We ran rev-vdW-DF2 on the transition state of sulfur in-diffusion at the silicon-terminated CoSi2(111) surface (S areal density 2.0 × 10¹⁴ cm⁻², lowest-energy subsurface site no deeper than 2.58 Å ↔ lowest-energy site at 2.58–5.16 Å depth) (remark: the saddle leads to a state with a displaced host atom) and found that its distance from S to the nearest Si is 2.12 Å.